When Y5BiSc2O12 in P1 is calculated with AM05 (remark: doubtful: it includes the strain energy of another functional's geometry), the E$_{mix}$ (ref. Y$_{3}$ScO$_{6}$ and Bi$_{3}$ScO$_{6}$, both R$\bar{3}$) is 5.216 meV per atom.